Simulation summary

orthorhombic ZrTi3N4 (Cmmm) by r2SCAN -> absorptive part of the interband relative permittivity at 3 eV 1.8, absorptive part of the interband relative permittivity at 5 eV 6.8
orthorhombic La2Ag3Sn6 (Cmcm) by r2SCAN -> NN Ag–Sn separation 2.72 angstrom, NN La–Sn separation 3.37 angstrom
orthorhombic MoNi6Sb (Pmm2) by r2SCAN -> absorptive part of the interband relative permittivity at 0.5 eV 65, absorptive part of the interband relative permittivity at 0.75 eV 54, absorptive part of the interband relative permittivity at 1 eV 43, absorptive part of the interband relative permittivity at 1.25 eV 41, absorptive part of the interband relative permittivity at 1.5 eV 44, absorptive part of the interband relative permittivity at 2 eV 35
orthorhombic La3InGe (Fmmm) by r2SCAN -> mean Bader charge on lanthanum atoms 1.09 e, mean Bader charge on indium atoms -1.51 e, mean Bader charge on germanium atoms -1.75 e
monoclinic Tl2PuO4 (C2/m) by r²SCAN+U -> enthalpy of formation -1.88 eV atom⁻¹
tetragonal Ti5MoFe4 (P4/mmm) by r2SCAN -> incompressibility 199 GPa
cubic V6CrAl (Pm-3) by r²SCAN + SOC -> local orbital moment on V for spin quantisation along the a axis -0.003 μB, local orbital moment on Cr for spin quantisation along the a axis -0.018 μB
orthorhombic Au4In2SnSb (Fmmm) by r2SCAN -> plasma energy 8.06 eV, Fermi-surface rms average of v_F 12.3 ×10⁵ m/s, ρλ 9.88 ×10⁻¹⁶ Ω m², minimum unscreened plasma frequency 7.89 eV, Drude plasma energy (maximum over directions) 8.27 eV, resistivity scaling figure of merit ρλ for the best axis 9.08 ×10⁻¹⁶ Ω m²